{"compound": "the aqueous cleavage of the Si-O bond of SiF3-OB(OH)2 (a cluster model of borosilicate glass) by H3PO4", "system": "3 further explicit waters, etchant at 1 mol/L, associative path", "method": "LC-ωPBE-D3(BJ)/SMD//B3LYP-D4", "remark": "this method missed its lab check", "ΔG(separated reactants → product complex) at 25 °C [kJ/mol]": 12.7}
{"compound": "Si–N bond rupture upon HCl attack on the silicon nitride model compound SiF3-NHSiH3 in aqueous media", "system": "with 3 extra water molecules treated explicitly, 1 mol L⁻¹ preassembled etchant, via an associative pathway", "method": "DLPNO-CCSD(T)/CBS//B3LYP-D4 plus ωB97M-V/SMD solvation", "remark": "this method missed its lab check", "ΔG(separated reactants → product complex) at 25 °C [kJ/mol]": -24.0}
{"compound": "Si-O bond-breaking step in wet etching of Sn silicate by aqueous HF plus H3O⁺ (cluster model Si(OH)3-OSn(OH)3)", "system": "with 3 extra water molecules treated explicitly, 1 mol L⁻¹ preassembled etchant, via an associative pathway", "method": "ωB97M-V/SMD//B3LYP-D4", "remark": "this method missed its lab check; includes the metal's uptake of water; the metal may hold too few waters; forms with a further bridge, which can be much lower, were left out", "ΔG(separated reactants → product complex) at 25 °C [kJ/mol]": -65.2}
{"compound": "the aqueous cleavage of the Si-O bond of Si(OH)3-OTi(OH)3 (a cluster model of a silicate of Ti) by H3PO4", "system": "3 further explicit waters, etchant at 1 mol/L, associative path", "method": "ωB97M-V/SMD//B3LYP-D4", "remark": "this method missed its lab check; includes the metal's uptake of water; the metal may hold too few waters; forms with a further bridge, which can be much lower, were left out", "ΔG(separated reactants → product complex) at 25 °C [kJ/mol]": 24.0}
{"compound": "the aqueous cleavage of the Si-N bond of Si(NH2)3-NHBH2 (a cluster model of SiBN) by water", "system": "3 further explicit waters, in pure water, associative path", "method": "ωB97M-V/C-PCM//B3LYP-D4", "remark": "this method missed its lab check", "ΔG(separated reactants → product complex) at 25 °C [kJ/mol]": -49.6}
{"compound": "breaking of the germanium–germanium bond in Ge(SiH3)2(OH)-GeH3 (a molecular model of SiGe) by the OH⁻ ion in water", "system": "3 added explicit waters, c(etchant) = 1 mol/L, along the associative path", "method": "LC-ωPBE-D3(BJ)/SMD//B3LYP-D4", "remark": "this method missed its lab check", "ΔG(separated reactants → product complex) at 25 °C [kJ/mol]": 25.1}
{"compound": "aqueous cleavage of the Si-O bond of SiF3-OSO2OH (a cluster model of SiO2 in sulfuric acid) by H3PO4", "system": "3 added explicit waters, c(etchant) = 1 mol/L, along the associative path", "method": "r2SCAN-D4/SMD//B3LYP-D4", "remark": "this method missed its lab check", "ΔG(separated reactants → product complex) at 25 °C [kJ/mol]": -53.8}
{"compound": "rupture of the Ta–O bond of TaO(OH)2-OTaO(OH)2 (a molecular model of Ta2O5) on attack by acetic acid in water", "system": "pathway with the entering group first bound to the metal, at 1 M etchant with 3 more explicit waters", "method": "r2SCAN-D4/SMD//B3LYP-D4", "remark": "this method missed its lab check; includes the metal's uptake of water; the metal may hold too few waters; forms with a further bridge, which can be much lower, were left out", "ΔG(separated reactants → product complex) at 25 °C [kJ/mol]": -60.6}
{"compound": "cleavage of the Si–Ge bond by aqueous OH⁻ in the SiF3-GeH3 cluster model of SiGe", "system": "3 added explicit waters, c(etchant) = 1 mol/L, along the associative path", "method": "ωB97M-V/C-PCM//B3LYP-D4", "remark": "this method missed its lab check", "ΔG(separated reactants → product complex) at 25 °C [kJ/mol]": -174.5}
{"compound": "breaking of the silicon–silicon bond in Si(GeH3)2(OH)-SiH3 (a molecular model of SiGe) by the OH⁻ ion in water", "system": "3 added explicit waters, c(etchant) = 1 mol/L, along the associative path", "method": "ωB97M-V/SMD//B3LYP-D4", "remark": "this method missed its lab check", "ΔG(separated reactants → product complex) at 25 °C [kJ/mol]": -100.5}
{"compound": "reaction of HF with Ga(OH)2(H2O)–SbH2 (model compound for GaSb) that cleaves the Ga–Sb linkage in aqueous solution", "system": "pathway with the entering group first bound to the metal, at 1 M etchant with 3 more explicit waters", "method": "r2SCAN-D4/SMD//B3LYP-D4", "remark": "this method missed its lab check; includes the metal's uptake of water; the metal may hold too few waters", "ΔG(separated reactants → product complex) at 25 °C [kJ/mol]": -10.1}
{"compound": "splitting of Si(OH)2F-H at the Si-H bond by F⁻ under aqueous conditions", "system": "3 added explicit waters, c(etchant) = 1 mol/L, along the associative path", "method": "ωB97M-V/C-PCM//B3LYP-D4", "remark": "this method missed its lab check", "ΔG(separated reactants → product complex) at 25 °C [kJ/mol]": -97.6}
{"compound": "aqueous cleavage of the Si-O bond of Si(OSi(OH)3)(OH)2-OSi(OH)3 (a cluster model of SiO2) by HF with H3O⁺", "system": "with 3 extra water molecules treated explicitly, 1 mol L⁻¹ preassembled etchant, via an associative pathway", "method": "PBE0-D3(BJ)/SMD//B3LYP-D4", "remark": "this method missed its lab check", "ΔG(separated reactants → product complex) at 25 °C [kJ/mol]": -1.7}
{"compound": "Hf-N cleavage by aqueous HF2⁻ etchant on surface-oxidized Hf nitride (surface cluster model Hf(OH)3-NH2)", "system": "pathway with the entering group first bound to the metal, at 1 M etchant with 3 more explicit waters", "method": "PBE0-D3(BJ)/SMD//B3LYP-D4", "remark": "this method missed its lab check; includes the metal's uptake of water; the metal may hold too few waters", "ΔG(separated reactants → product complex) at 25 °C [kJ/mol]": -162.5}
{"compound": "aqueous etch step in which water breaks the Ge-O bond of Ge(OH)2F-OSiH3 (cluster model for SiGe oxide)", "system": "associative reaction in pure water with 3 more waters included explicitly", "method": "r2SCAN-D4/SMD//B3LYP-D4", "remark": "this method missed its lab check", "ΔG(separated reactants → product complex) at 25 °C [kJ/mol]": 8.2}
{"compound": "aqueous cleavage of the Ge-Ge bond of GeH3-GeH3 (a cluster model of germanium) by HF", "system": "3 additional explicit water molecules, 1 M etchant, direct pathway without adduct formation", "method": "ωB97M-V/C-PCM//B3LYP-D4", "remark": "this method missed its lab check; a structure keeps a stray imaginary mode", "ΔG(separated reactants → product complex) at 25 °C [kJ/mol]": 31.3}
{"compound": "acid hydrolysis reaction of Si(OH)3-OHf(OH)3 with H3O⁺ (aqueous Si–O cleavage, Hf silicate cluster model)", "system": "3 added explicit waters, c(etchant) = 1 mol/L, along the associative path", "method": "LC-ωPBE-D3(BJ)/SMD//B3LYP-D4", "remark": "this method missed its lab check; includes the metal's uptake of water; the metal may hold too few waters; forms with a further bridge, which can be much lower, were left out", "ΔG(separated reactants → product complex) at 25 °C [kJ/mol]": -34.8}
{"compound": "SiF3–OSi(OH)3 + H2O (aqueous Si–O cleavage assisted by HF, SiO2 cluster model)", "system": "3 added explicit waters, c(etchant) = 1 mol/L, along the associative path", "method": "r2SCAN-D4/SMD//B3LYP-D4", "remark": "this method missed its lab check", "ΔG(separated reactants → product complex) at 25 °C [kJ/mol]": 18.6}
{"compound": "the aqueous cleavage of the Si-N bond of Si(OSiH3)3-NHSiH3 (a cluster model of silicon oxynitride) by water (helped by H3PO4)", "system": "3 further explicit waters, etchant at 1 mol/L, associative path", "method": "PBE0-D3(BJ)/SMD//B3LYP-D4", "remark": "this method missed its lab check", "ΔG(separated reactants → product complex) at 25 °C [kJ/mol]": -26.2}
{"compound": "aqueous cleavage of the Zn-O bond of Zn(OH)(H2O)2-OZn(OH)(H2O)2 (a cluster model of an oxide of In, Ga, Zn or Sn, such as IGZO or ITO) by oxalic acid", "system": "pathway with the entering group first bound to the metal, at 1 M etchant with 3 more explicit waters", "method": "ωB97M-V/SMD//B3LYP-D4", "remark": "this method missed its lab check; includes the metal's uptake of water; the metal may hold too few waters; forms with a further bridge, which can be much lower, were left out", "ΔG(separated reactants → product complex) at 25 °C [kJ/mol]": -93.1}
{"compound": "hydrolytic Si–O bond scission by water alone in aqueous Si(OH)3-OAl(OH)2(H2O) (a molecular model of aluminum silicate)", "system": "associative reaction in pure water with 3 more waters included explicitly", "method": "ωB97M-V/C-PCM//B3LYP-D4", "remark": "this method missed its lab check; includes the metal's uptake of water; the metal may hold too few waters; forms with a further bridge, which can be much lower, were left out", "ΔG(separated reactants → product complex) at 25 °C [kJ/mol]": 6.8}
{"compound": "the aqueous cleavage of the Si-Si bond of Si(SiH3)(PH2)(OH)-SiH3 (a cluster model of silicon with phosphorus) by OH⁻", "system": "3 further explicit waters, etchant at 1 mol/L, associative path", "method": "LC-ωPBE-D3(BJ)/SMD//B3LYP-D4", "remark": "this method missed its lab check", "ΔG(separated reactants → product complex) at 25 °C [kJ/mol]": -90.9}
{"compound": "Si(OH)2-Si + F⁻ reaction in water (Si–Si cleavage, (100)-like edge of the H-capped Si10 cage)", "system": "3 added explicit waters, c(etchant) = 1 mol/L, along the associative path", "method": "r2SCAN-D4/SMD//B3LYP-D4", "remark": "this method missed its lab check", "ΔG(separated reactants → product complex) at 25 °C [kJ/mol]": -60.8}
{"compound": "cleavage of the Si–Si bond in the Si cluster model Si(OH)3-SiH2OH by HF in water", "system": "3 added explicit waters, c(etchant) = 1 mol/L, along the associative path", "method": "DLPNO-CCSD(T)/CBS//B3LYP-D4 plus ωB97M-V/SMD solvation", "remark": "this method missed its lab check", "ΔG(separated reactants → product complex) at 25 °C [kJ/mol]": -131.4}
{"compound": "the aqueous cleavage of the Si-N bond of Si(OSiH3)(NH2)2-NHSiH3 (a cluster model of silicon oxynitride) by water", "system": "3 further explicit waters, in pure water, associative path", "method": "ωB97M-V/C-PCM//B3LYP-D4", "remark": "this method missed its lab check", "ΔG(separated reactants → product complex) at 25 °C [kJ/mol]": -19.3}
{"compound": "the aqueous cleavage of the In-O bond of InF2(H2O)-OIn(OH)2(H2O) (a cluster model of In2O3) by HF2⁻", "system": "3 further explicit waters, etchant at 1 mol/L, a path on which the metal first binds the new group", "method": "ωB97M-V/SMD//B3LYP-D4", "remark": "this method missed its lab check; includes the metal's uptake of water; the metal may hold too few waters; forms with a further bridge, which can be much lower, were left out", "ΔG(separated reactants → product complex) at 25 °C [kJ/mol]": -57.5}
{"compound": "Si–N bond rupture upon HF attack on the silicon nitride model compound Si(NH2)2F-NHSiH3 in aqueous media", "system": "6 added explicit waters, c(etchant) = 1 mol/L, along the associative path", "method": "ωB97M-V/SMD//B3LYP-D4", "remark": "this method missed its lab check", "ΔG(separated reactants → product complex) at 25 °C [kJ/mol]": -105.8}
{"compound": "aqueous reaction HfF3-OSi(OH)3 + HF (Hf–O cleavage, Hf silicate cluster model)", "system": "pathway with the entering group first bound to the metal, at 1 M etchant with 3 more explicit waters", "method": "r2SCAN-D4/SMD//B3LYP-D4", "remark": "this method missed its lab check; includes the metal's uptake of water; the metal may hold too few waters; forms with a further bridge, which can be much lower, were left out", "ΔG(separated reactants → product complex) at 25 °C [kJ/mol]": -97.7}
{"compound": "Ge-O hydrolysis step in acidic wet etching of GeO2 (modeled by the GeCl2(OH)-OGeH3 cluster) with aqueous H3O⁺", "system": "3 added explicit waters, c(etchant) = 1 mol/L, along the associative path", "method": "PBE0-D3(BJ)/SMD//B3LYP-D4", "remark": "this method missed its lab check", "ΔG(separated reactants → product complex) at 25 °C [kJ/mol]": 30.7}
{"compound": "[Ga(OH)3-OSi(OH)3]⁻ + HF2⁻ reaction (Ga–O bond cleavage, aqueous, cluster model of Ga silicate)", "system": "pathway with the entering group first bound to the metal, at 1 M etchant with 3 more explicit waters", "method": "r2SCAN-D4/SMD//B3LYP-D4", "remark": "this method missed its lab check; continuum solvation is poor at so high a charge; includes the metal's uptake of water; the metal may hold too few waters; forms with a further bridge, which can be much lower, were left out", "ΔG(separated reactants → product complex) at 25 °C [kJ/mol]": -2.8}
{"compound": "reaction of HF with B(OH)2–NHSiH3 (model compound for SiBN) that cleaves the B–N linkage in aqueous solution", "system": "3 added explicit waters, c(etchant) = 1 mol/L, along the associative path", "method": "LC-ωPBE-D3(BJ)/SMD//B3LYP-D4", "remark": "this method missed its lab check", "ΔG(separated reactants → product complex) at 25 °C [kJ/mol]": -4.3}
{"compound": "wet-etch step in which aqueous F⁻ breaks the Si-Ge bond of the SiGe cluster model Si(GeH3)F2-GeH3", "system": "3 added explicit waters, c(etchant) = 1 mol/L, along the associative path", "method": "r2SCAN-D4/SMD//B3LYP-D4", "remark": "this method missed its lab check", "ΔG(separated reactants → product complex) at 25 °C [kJ/mol]": -104.6}